First-principles data

Crystal, Symmetry, Functional, Remark, Bulk elastic modulus [GPa]
Mo2RuNi, Pmm2, MACE-MPA-0 (machine-learned potential), -, 239
Ti5W3, P4/mmm, PET-OMAD-S (machine-learned potential), -, 142
PbGe2Si3N8, R-3m, DFT (PBEsol), -, 224
MgLu3Y2, P4/mmm, DFT (PBEsol), -, 44
K2Ag2Cd2SeS3, P1, DFT (PBEsol), -, 21
SnPt2Se6, C2/m, r2SCAN+rVV10, -, 42
WCo3AlCu, I4/mmm, DFT (r2SCAN), doubtful, 175
HgZn2Se3, Imm2, DFT (PBEsol), -, 60